Computed values

formula  system  theory  remark  Maxwellian electron-impact ionization rate coefficient at T$_e$ = 2 eV [m³/s]  Maxwellian electron-impact ionization rate coefficient at T$_e$ = 3 eV [m³/s]  Maxwellian electron-impact ionization rate coefficient at T$_e$ = 5 eV [m³/s]  Maxwellian electron-impact ionization rate coefficient at T$_e$ = 10 eV [m³/s]
gaseous Te(CF3)  name: (trifluoromethyl)tellurium  binary-encounter-Bethe (BEB) theory on G0W0 levels//ωB97X-D3(BJ)  not checked against measurements  3.8e-16  2.5e-15  1.4e-14  6.7e-14
gaseous GeH2(CF3)  name: dihydrido(trifluoromethyl)germanium  binary-encounter-Bethe (BEB) theory on G0W0 levels//ωB97X-D3(BJ)  not checked against measurements  1.6e-16  1.3e-15  9e-15  5.2e-14